{"compound": "Sr3Al2Si2", "space_group": "Immm", "system": "Sn substituting for Si, 5.56% Sn", "method": "hybrid DFT (HSE06)", "N(E) within ~0.4 eV of E_F [states/eV per atom]": 0.242}